Simulation summary

When Li2PdGa (No. 216) is calculated with LDA, the mean density of states in a window of roughly ±0.2 eV centred on EF is 0.359 states/eV per atom and the average band velocity magnitude at EF is 8.564 10⁵ m/s.
We ran PBE on S_N in Ti2MoCN2 (No. 187) (site fraction 1/8) and found that its mean density of states in a window of roughly ±0.4 eV centred on EF is 0.556 states/eV per atom.